compound, system, functional, remark, result
clean Ru(0001), "(diisopropylamino)silane adsorbed on a full inhibitor layer of aniline (bound by aniline → C6H6N* + ½ H2; 1.9 per nm²), less one molecule per cell,, 1.57 nm² cell, gas at 10 Pa", transition-state theory on r2SCAN+rVV10, not checked against measurements; with estimated vibrations, "log10 of the equilibrium fractional coverage by the intact molecule, ignoring reactions (250 °C) 0.0"
"OH/NH-covered β-Si3N4(0001), with 6.0 OH nm⁻² and 6.0 NH nm⁻²", "Mo(C6H6)2 adsorbed, 1.50 nm² cell, gas at 10 Pa", transition-state theory on HSE06-D3(BJ)//r2SCAN+rVV10, not checked against measurements; a structure isn't fully relaxed; the slab has a lower form, "log10 of the equilibrium fractional coverage by the intact molecule, ignoring reactions (250 °C) -6.4"
amorphous HfO2 with 6.7 OH/nm², "methoxo(methyl)bis(methylcyclopentadienyl)hafnium adsorbed on a full inhibitor layer of butylphosphonic acid (bound by BuPO3H2 + OH* → PC4H10O3* + H2O; 3.3 per nm²), less one molecule per cell,, 1.19 nm² cell, gas at 10 Pa", transition-state theory on HSE06-D3(BJ)//r2SCAN+rVV10, not checked against measurements; one patch of a glass that a learned potential made; with estimated vibrations, "log10 of the equilibrium fractional coverage by the intact molecule, ignoring reactions (250 °C) -2.4"
bare W(110), "MoCl5 adsorbed on a full inhibitor layer of CF3COOH (bound by CF3COOH → C2OF3* + O* + ½ H2; 3.4 per nm²), less one molecule per cell,, 1.48 nm² cell, gas at 10 Pa", transition-state theory on rev-vdW-DF2//r2SCAN+rVV10, not checked against measurements; with estimated vibrations, "log10 of the equilibrium fractional coverage by the intact molecule, ignoring reactions (400 °C) -0.2"